Te2SO7 [Pmn2_1] | r2SCAN+rVV10 | calculated excess of a free layer's least direct gap over its band gap 0.20 eV | depth of a free layer's highest filled level below the vacuum's 8.55 eV | step in the vacuum level across a free layer 0.00 eV | calculated excess of a free layer's band gap over the crystal's -0.05 eV | net moment of a free layer 0 μB per nm²
1T-PtSe2 [P-3m1] | r2SCAN+D3 | calculated excess of a free layer's least direct gap over its band gap 0.23 eV | depth of a free layer's highest filled level below the vacuum's 5.93 eV | step in the vacuum level across a free layer 0.00 eV | calculated excess of a free layer's band gap over the crystal's 1.58 eV | net moment of a free layer 0 μB per nm²
Nb4H3Se2S6 [P6_3/mmc] | r2SCAN+rVV10 | calculated excess of a free layer's least direct gap over its band gap 0.73 eV | depth of a free layer's highest filled level below the vacuum's 6.24 eV | step in the vacuum level across a free layer 0.00 eV | calculated excess of a free layer's band gap over the crystal's 0.48 eV | net moment of a free layer 2.6 μB per nm²